Al2 O3, struck O lattice atom, structure: corundum, PKA coordination: 4 Al, cell: 190 atoms, temperature: 0 K, recoil angle to a bond axis: ~3° (away from that neighbor), angle from head-on to a bonded neighbor: 45°, angle to c axis: 60°, impact parameter: 1.0 Å (O atom 4.5 Å ahead) / r2SCAN molecular dynamics (remark: this method missed its lab check in oxides) / TDE for any surviving defect: 34.2 eV / threshold displacement energy for Frenkel pair formation (not necessarily involving the struck atom): 34.2 eV